DFT results

Sc8MgAg2 in C2/m; r²SCAN; states at the Fermi level per eV per atom of its element (Sc 3d): 1.19; states at the Fermi level per eV per atom of its element (Ag 4d): 0.10
HfHgS2 in P3m1; r2SCAN+rVV10; mean Bader basin volume (Hg): 35.8 Å³; mean Bader basin volume (Hf): 11.9 Å³; mean Bader basin volume (S): 27.1 Å³
PaMnRbO5 in Cc; r2SCAN+U; electron mass (normal to the bc plane): 2.8 m_e; electron mass (along b): 4.4 m_e; electron mass (along c): 21 m_e
MgAg2Br4 in I-42m; HSE06; calculated least direct gap: 3.49 eV; calculated band gap with spin-orbit coupling: 3.43 eV
ScDySb in P4/nmm; r2SCAN+rVV10; states at the Fermi level: 0.63 per eV per atom
Cu2GdNdO2S2 in P4mm; r²SCAN; electron mass (in the ab plane): 0.36 m_e; electron mass (along c): 0.60 m_e
TlBiP2S7 in P21/c; HSE06; calculated band gap: 3.01 eV
NpK2RbCl6 in P21/c; r2SCAN+U; band centre from the valence band top (filled shells, Np 5f): -0.26 eV; electrons per atom (filled shells, Cl 3p): 5.6; band centre from the valence band top (filled shells, Cl 3p): -3.10 eV
Zn8Ir4La in I4/mmm; r²SCAN; unscreened plasma energy of free electrons: 4.55 eV; least unscreened plasma energy over polarisations: 3.64 eV; lowest plasmon: 13.55 eV; plasmonic quality −ε1/ε2 at 633 nm: 0.51; sunlight absorbed by an opaque piece: 38 %; daylight through a 10 nm film: 42 %
AlIrRuFe in F-43m; r²SCAN; nearest neighbours (Fe–Ir): 2.59 Å; nearest neighbours (Fe–Ru): 2.59 Å; nearest neighbours (Ru–Al): 2.59 Å
Zn2LiNaF6 in C2/c; r²SCAN; mean Bader charge (Na): 0.91 e; mean Bader charge (Li): 0.91 e; mean Bader charge (Zn): 1.49 e; mean Bader charge (F): -0.80 e
C12H12AgK5N2O22S4 in P-1; r2SCAN+rVV10; elastic constant (C44): 19.7 GPa; elastic constant (C55): 9.6 GPa; elastic constant (C66): 11.5 GPa; elastic constant (C14): 1.5 GPa; elastic constant (C15): 1.1 GPa; elastic constant (C16): -2.5 GPa
Ni4Fe2Ca3 in C2/m; r²SCAN; mean Bader basin volume (Ca): 14.5 Å³; mean Bader basin volume (Fe): 19.4 Å³; mean Bader basin volume (Ni): 20.1 Å³
La8CN3 in C2/m; r2SCAN+rVV10; plasma frequency: 2.58 eV; rms Fermi velocity: 3.83 ×10⁵ m/s; resistivity times mean free path: 30.4 ×10⁻¹⁶ Ω m²; lowest plasma frequency: 1.97 eV; highest plasma frequency: 2.91 eV; resistivity times mean free path along best axis: 25.0 ×10⁻¹⁶ Ω m²
C10H5F3N4S in P-1; r2SCAN+rVV10; elastic constant (C24): -1.2 GPa; elastic constant (C25): 1.2 GPa; elastic constant (C26): 2.4 GPa; elastic constant (C34): 0.9 GPa; elastic constant (C35): 2.9 GPa; elastic constant (C36): -2.3 GPa
Ru19Sm5P12 in P-62m; r²SCAN; formation energy: -0.93 eV/atom
Al4GaMg in Cmmm; r²SCAN; width of hyperbolic range: 0.00 eV; mean interband ε2 from 800 to 2500 nm: 74
MgV2O2F6 in C2; r2SCAN+U; energy above hull: 88 meV/atom; density: 3.24 g/cm³
RbCsSbF5 in Cmcm; r²SCAN; mean Bader charge (Cs): 0.92 e; mean Bader charge (Rb): 0.92 e; mean Bader charge (Sb): 2.17 e; mean Bader charge (F): -0.80 e
HfTl2Te3O12 in R-3m; r²SCAN; electron density of states mass: 0.52 m_e; effective density of conduction states at 300 K: 9.3e+18 per cm³; distance to the next conduction band: 2.61 eV; hole mass: 3.2 m_e; hole density of states mass: 10 m_e; effective density of valence states at 300 K: 8.1e+20 per cm³
ZnRhCoHf in F-43m; r²SCAN; volume: 14.4 Å³/atom
InK3F6 in Pn-3; r²SCAN; mean Bader basin volume (K): 20.5 Å³; mean Bader basin volume (In): 11.1 Å³; mean Bader basin volume (F): 17.9 Å³
Li2HgMnBr6 in R3; r2SCAN+U+rVV10; net magnetic moment: 0.00 μB/atom
La2MgAl7 in P-4m2; r²SCAN; field gradient Vzz (La): 5.10 ×10²¹ V/m²; field gradient's asymmetry (La): 0.56; quadrupole coupling size (La): 25.4 MHz; highest NQR line (La): 5.26 MHz; field gradient Vzz (Mg): -1.12 ×10²¹ V/m²; field gradient's asymmetry (Mg): 0.00